Computed values

formula; space group; functional; result
monoclinic Mo4S2Te3Se3; Pm; r2SCAN+rVV10; bulk modulus B_0 48 GPa
tetragonal MgIn2SiN4; I-42m; DFT-r2SCAN; average electron effective mass 0.21 mₑ